First-principles data

We ran HSE06 hybrid DFT on Mn on Cu's site in BaCuSF in P4/nmm and found that its (+/0) level relative to the valence band maximum is 2.31 eV and its (+/0) level's depth below the conduction band minimum is 0.46 eV. When interstitial H in KAgHfTe2Se in P21/m is calculated with r²SCAN+rVV10 with HSE06 band edges, the (+/-) level relative to the valence band maximum is 0.26 eV and the (+/-) level's depth below the conduction band minimum is 0.36 eV. We ran r²SCAN with HSE06 band edges on a vacancy on the O sublattice (VO) in hexagonal perovskite Ba5O15Ta4 (6i Wyckoff site with reduced coordinates (0.16, 0.84, 0.39)) (remark: further charges may be stable) and found that its no. of unpaired electrons for defect charge +2 is 0.00, its no. of unpaired electrons for defect charge +1 is 1 and its no. of unpaired electrons for defect charge 0 is 0.00. When a H interstitial defect (H_{i}) in Pd3Rb2Se4 in Fddd, #70 is calculated with r²SCAN+rVV10 with HSE06 band edges, the no. of unpaired electrons for defect charge +1 is 0.00 and the no. of unpaired electrons for defect charge 0 is 1. We ran r2SCAN meta-GGA on the (01-12) surface of BiCuF6 in R-3, #148 (F termination above 2 F) and found that its offset of occupied surface levels above the VB edge is 0.11 eV, its empty surface state depth below EC is 0.18 eV and its average surface stress (fxx + fyy)/2 (positive in tension) is 1.2 N/m. When interstitial Ba in BaB2Se4 in Cc is calculated with r²SCAN+rVV10 with HSE06 band edges (remark: further charges may be stable), the no. of unpaired electrons for defect charge +2 is 0.00 and the no. of unpaired electrons for defect charge +1 is 1. When a vacancy on the O sublattice (VO) in AgKO in I4/mmm, #139 is calculated with r²SCAN with HSE06 band edges (remark: further charges may be stable), the no. of unpaired electrons for defect charge +1 is 1 and the no. of unpaired electrons for defect charge 0 is 0.00. When a H interstitial defect (H_{i}) in pyrite platinum pernitride (defect formation energy minimized over growth conditions) is calculated with r²SCAN with HSE06 band edges, the formation energy at the VBM for charge state +1 is 2.09 eV, the formation energy at the VBM for charge state 0 is 3.38 eV and the formation energy at the VBM for charge state -1 is 5.29 eV. When GdTiO3 in Pnma is calculated with r²SCAN+U, the volume per atom is 12 Å³ per atom. We ran r²SCAN with HSE06 band edges on AuLaO in P4/nmm, #129 (remark: The perfect crystal gains by a distortion that a defect or a carrier set off in another calculation, so it is probably unstable at 0 K, and these numbers are for the undistorted form) and found that its n-type doping limit below the CBM is -0.81 eV. We ran r²SCAN+rVV10 on an electron trapped by its own lattice distortion in GeInLaS4 in P21, #4 and found that its stabilisation energy of the self-trapped state is 0.16 eV, its energy level below the conduction band minimum is 1.00 eV and its lattice distortion energy is 0.84 eV. When the (10-10) surface of Pd2ScZn3 in P6/mmm, #191 (a half layer of Pd termination above ScZn) is calculated with r2SCAN meta-GGA, the workfunction is 3.8 eV. When the (11-1) surface of LuWO4 in P2/c (ending in O over 2 O) is calculated with r²SCAN+U, the E_surf is 0.9 J/m2. We ran r2SCAN meta-GGA on the (001) surface of Sr6Zn2N in P21/c (ending in half a plane of Zn over Sr) and found that its E_surf is 0.6 J/m2. When the (10-10) surface of Nd2S2Te in P-3m1, #164 (a half layer of Te termination above NdS, from the bulk band edges) is calculated with r²SCAN+rVV10 (remark: 4f levels left out), the ionization energy is 5.6 eV. We ran r2SCAN meta-GGA on a dilute Ti solute in hcp Hf in P63/mmc (remark: it replaces Hf) and found that its impurity solution energy relative to its pure element is 0.17 eV, its ΔH_sol at saturation is 0.19 eV and its ΔV is -4.8 Å³ per solute atom. We ran r2SCAN meta-GGA on the (10-11) surface of alpha-NaFeO2-type HfN2Sr (a half layer of Sr termination above N) (remark: The ionisation energy lies outside the usual range, so it may be wrong) and found that its E_surf is 1.3 J/m2. We ran r2SCAN meta-GGA on a random solid solution of Gd0.375Y0.625AlO3 in Pnma, #62 and found that its mean separation between nearest-neighbor gadolinium and oxygen atoms is 2.44 Å and its mean separation between nearest-neighbor yttrium and oxygen atoms is 2.41 Å. We ran r2SCAN meta-GGA on the (100) surface of O17Sr5Ta5 in Pnnm, #58 (a half layer of O termination above Sr5Ta5O5) and found that its E_surf is 1.3 J/m2. We ran r2SCAN meta-GGA on the (110) surface of ZrPd5 in Cmmm (ending in half a plane of Pd over Pd, Pd and Zr) and found that its workfunction is 4.6 eV. When Zr-site Cr (CrZr) in Bi2O6ZnZr in R3, #146 (defect formation energy minimized over growth conditions) is calculated with r²SCAN with HSE06 band edges, the ΔHf (EF = E_VBM + Eg/2) is -0.05 eV. When the (001) surface of Al24Er4Pt9 in P-1, #2 (3 Al termination above 3 Pt) is calculated with r2SCAN meta-GGA, the workfunction is 4.4 eV. We ran r2SCAN meta-GGA on the (0001) surface of hexagonal Laves phase Fe2Ti (3 Fe termination above Ti and, on the other side, Ti termination above Fe) and found that its averaged surface energy E_surf is 2.61 J/m2 and its mean tensile surface stress averaged over in-plane directions is 1.0 N/m. We ran r2SCAN meta-GGA on the (311) surface of NaCl-type gallium nitride (a half layer of N termination above Ga) and found that its average surface stress (fxx + fyy)/2 (positive in tension) is -1.0 N/m.